Calculated properties

Compound  Symmetry  Functional  Magnetic moment per atom [μB/atom]
lithium scandium manganese oxide (Li4Sc3Mn3O12)  F222  r2SCAN meta-GGA  0.45